Calculated properties

According to r2SCAN, hexagonal CaCuP (P63/mmc) has a ΔE_f of -1.0 eV atom⁻¹. According to r2SCAN, hexagonal ScOsSi (P-62m) (no spin) has a computed electronic band gap of 0.0 eV. According to Boltzmann equation in r²SCAN+rVV10, with Al's mass set to 114.8, trigonal AlGeTe3 (P-31m) (temperature: 300, mass of: Al, mass: 114.8) has a relative coherence contribution to the lattice thermal conductivity at 300 K (BTE, r2SCAN, one element's mass changed) of 3.43 %, a r2SCAN BTE 4ph share of heat-carrying phonon scattering at T = 300 K with mass substitution on one element of 5.0 %, a phonon MFP at 50% κ_L accumulation at 300 K from the r2SCAN BTE with the atomic mass of one element modified of 49.4 nm, a κ_ph,a (300 K, r2SCAN BTE, modified mass for one atomic species) of 3.81 W/(m·K), a phonon thermal conductivity along the b axis at T = 300 K from r²SCAN Boltzmann transport calculations with the mass of one atomic species modified of 3.81 W/(m·K) and a lattice thermal conductivity along the c axis at 300 K (BTE, r2SCAN, one element's mass modified) of 0.92 W/(m·K). At the r²SCAN, for the best-conducting or the mean polarisation level, monoclinic Pt6Si5 (P21/m) (remark: above a zero of ε1 at 0.81 eV that is too damped to count) shows an energy of the first plasmon for the polarisation of highest conductivity or averaged over polarisations of 20.83 eV. According to perturbation theory (r²SCAN), Cu2ZnSiS4 (Pmn21) has a high-frequency dielectric constant used as input to AMSET of 6.7. At the r2SCAN level, the (112) surface of stannite Cu2ZnGeS4 (I-42m) (remark: may be polar) shows a surface energy of 0.6 J/m^2. At the r2SCAN level, Au2ZnAl (P4mm) shows a magnetic moment of 0.0 μ_B/atom. At the r²SCAN with independent particles and HSE06's gap level, tetragonal BaNd2S4 (I-42d) shows an Abbe value of 11.5, a variation of the optical absorption onset with polarisation of 0.04 eV, a high-frequency dielectric constant ε_∞ in the independent-particle approximation of 6.60, a theoretical maximum solar cell efficiency for a film 500 nm thick of 2.9 % and an absorption coefficient at 589 nm of 0.00 per μm. At the HSE06 level, Mn2SiS4 olivine shows a computed E_g^dir of 2.52 eV. According to r2SCAN, the (110) facet of tetragonal CdBeS2 (I-42d) has a surface energy of 0.5 J/m^2. At the r2SCAN level, the (31-1) surface of Y3HfN4 (C2/m) shows a vacuum work function of 1.7 eV. At the r²SCAN, from the optical spectrum level, rhombohedral Nb2CuAl3 (R-3m) shows a Drude plasma energy ħω_p of 1.98 eV. According to DD-RSH-CAM with spin-orbit coupling, stannite CuZn2GaSe4 (I-42m) has a computed electronic band gap of 2.4 eV. At the Boltzmann equation in r²SCAN+rVV10 level, monoclinic In4(P2S6)3 (P21/c) shows a fraction of the phonon thermal conductivity carried by interband tunneling at 300 K (r2SCAN BTE) of 8.37 %, a mean fractional phonon linewidth at T = 300 K from r²SCAN Boltzmann transport calculations of 2.06 % and an average lattice thermal conductivity at 300 K from the Boltzmann transport equation with r2SCAN of 2.07 W/(m·K). At the HSE06 level, monoclinic Sr2La2Cr3MoO12 (C2/m) shows a computed E_g^dir of 1.47 eV and a computed SOC-corrected band gap of 1.38 eV. At the r2SCAN level, monoclinic Cu2SnSe2S (Cc) (temperature: 300) (remark: without scattering by electrons) shows a lattice contribution to the thermal conductivity at 300 K, maximized over direction (Boltzmann equation, r2SCAN functional) of 6.73 W/(m·K), a r2SCAN-BTE orientationally averaged lattice thermal conductivity at 300 K in the isotopically pure limit of 6.35 W/(m·K), a r2SCAN phonon thermal conductivity in the a direction at 300 K from Boltzmann transport theory of 6.73 W/(m·K), a κ_ph(300 K) parallel to b from the Peierls–Boltzmann equation at the r²SCAN level of 6.02 W/(m·K) and a lattice thermal conductivity κ_L in the c direction at 300 K from the phonon BTE with the r2SCAN functional of 6.27 W/(m·K). According to r2SCAN, SrZn5 (P6/mmm) has a phonon-limited resistivity at 300 K along the most conductive direction (r2SCAN) of 11.29 μΩ-cm. At the HSEsol level, In2TeSe (R3m) shows an average volume per atom of 32 Å^3/atom. According to r2SCAN, monoclinic MgZn3O4 (Cm) has a crystallographic density D_x of 5.00 g/cc, a ΔE vs. competing phases of 25 meV per atom and a cohesive energy of 4.13 eV atom⁻¹. At the r2SCAN level, orthorhombic Sr7Tl3N2 (Cmmm) shows a magnetic moment of 0.0 μ_B/atom. At the PBEsol+DMFT at 600 K with U = 6.9 eV and a fixed double counting level, rhombohedral Hf3Co8Cu (R3m) (u: 6.9, double counting: fixed, bands: pbesol, kelvin: 600) shows a relative resistivity variation (assumed scattering rate 1/τ → 0.1/τ) of 54 %. At the r2SCAN level, monoclinic LiAu4In (C2/m) shows a ΔE_f of -0.3 eV atom⁻¹. According to r2SCAN, La3Sn7 (Cmmm) has a CIELAB a* − b* of 3.5. According to HSEsol, of the electrons alone, at long wavelengths, cubic Cd3BeTe4 (P-43m) has a birefringence of 0.000 and an optical refractive index of 2.685.